* gaseous VCl3(NEt2), name: trichloro(diethylamido)vanadium: ωB97X-D3(BJ) maximum Cl–V–N valence angle 108 deg